First-principles data

formula & symmetry & theory & mean atomic volume [Å3/atom] \\
\hline
DyRu4B4 & I41/acd, tetragonal & r²SCAN & 12 \\